Calculated properties

adsorbed N atom on the Ru(10-11) surface, least tightly bound of 7 adsorbed N per cell (10.6 per nm²), on its energetically most favorable site, with the others kept on the surface by rev-vdW-DF2 (remark: metastable, as a structure with two adatoms bonded lies lower) → ν_min(N) (lowest of 3 modes, fixed host) 304 1/cm, intermediate frequency among the three frozen-host vibrational modes of the nitrogen atom 415 1/cm, highest of the three N normal-mode frequencies in a rigid host 431 1/cm
nitrogen atom adsorbed on the Ni/Si termination of NiSi(010), axes b < a < c, the most weakly bound atom of an adsorbed layer of 10.4 N atoms/nm² (6 per cell), with the others left on the surface, most stable site by rev-vdW-DF2 → ν_min(N) (lowest of 3 modes, fixed host) 407 1/cm, intermediate frequency among the three frozen-host vibrational modes of the nitrogen atom 626 1/cm, highest of the three N normal-mode frequencies in a rigid host 765 1/cm
the transition state for diffusion of N into the Si-terminated C49-TiSi2(021) surface, axes a < c < b, 1.2 N atoms/nm², between its most stable site on the surface and that up to 2.37 Å deep by rev-vdW-DF2 (remark: the real surface would probably be partly covered by its own adatoms) → lower of the two N vibrational frequencies perpendicular to the path (host atoms fixed) 461 1/cm, larger of the two nitrogen normal-mode frequencies transverse to the reaction path with the host immobilized 719 1/cm
atomic nitrogen occupying a subsurface interstice of the stepped Rh(211) facet, weakest-bound of 7 N_ads per cell (9.9 nm⁻²) taken to its lowest-energy site with depth between 2.15 and 4.3 Å, the rest remaining N_ads by rev-vdW-DF2 (remark: metastable, as a structure with another adatom moved lies lower) → ν_min(N) (lowest of 3 modes, fixed host) 599 1/cm, intermediate frequency among the three frozen-host vibrational modes of the nitrogen atom 602 1/cm, highest of the three N normal-mode frequencies in a rigid host 694 1/cm
adsorbed N atom on the Mo(100) surface, N at 1.3 at./nm², strongest binding site by rev-vdW-DF2 (remark: run without spin, though it may be magnetic) → ν_min(N) (lowest of 3 modes, fixed host) 383 1/cm, intermediate frequency among the three frozen-host vibrational modes of the nitrogen atom 385 1/cm, highest of the three N normal-mode frequencies in a rigid host 487 1/cm
excess nitrogen atom in a-Ti35Al15N50, in one cell, at the highest saddle of the easiest endless path, with nearby atoms Al 1.87, Ti 1.87, Ti 2.30, Ti 2.36 Å away by DFT-r2SCAN (remark: a learned potential made the glass; no mode is imaginary here, as the unstable one also moves the host) → nitrogen vibrational wavenumber in the fixed host (lowest of three modes) 126 1/cm, partial-Hessian vibrational frequency (only the N atom displaced, middle of three modes) 458 1/cm, highest of the three normal-mode frequencies of nitrogen in a rigid host 719 1/cm